| Crystal | Space group | System | Theory | Remark | Result |
|---|---|---|---|---|---|
| PtPbAsO6 | P312 | neutral Pt interstitial, 27-atom cell | r2SCAN meta-GGA | - | maximum displacement of a host atom from its unrelaxed position 0.376 Å |
| Br2Cl4Cs2Te | No. 139 | - | r2SCAN+D4 | - | formation energy -1.52 eV/atom |
| BCaRu2Si2 | No. 123 | - | DFT-LDA | - | DOS near E_F (about ±0.4 eV) 0.325 states/eV per atom |
| orthorhombic LaGaO3 | Pnma | Ba substituting for La, 1 in 8 | RS-DDH | doubtful: the run may have ended in a false, metastable or unconverged electronic or spin state | calculated energy separation between the highest filled and lowest empty states 0.000 eV; largest single-site spin moment (m_max) 0.089 μ_B |
| Hf2TaSnS8 | P3m1 | Sb substituting for Hf (site 2 of 2), 1 in 8 | HSE06+D3(BJ) | - | substitution energy 5.27 eV |
| Ti6N2O | P-31m | (10-10) surface, 17.8 Å film | HSE06 hybrid DFT | - | WF 2.96 eV |
| PdPtSe3Te (010) surface | No. 7 | thickness t = 12.0 Å | DFT (PBEsol) | - | surface energy σ 0.68 J m⁻² |
| AuGa2Pt2 (100) surface | No. 127 | thickness t = 11.1 Å | HSE06 hybrid DFT | - | calculated band gap 0.00 eV |